Formula; System; Method; Remark; Structural energy difference relative to the Fm-3m form [meV per atom]
cubic potassium hexafluoroaluminate; starting from the Immm structure; MS2; doubtful: it includes the strain energy of another functional's geometry; -0.03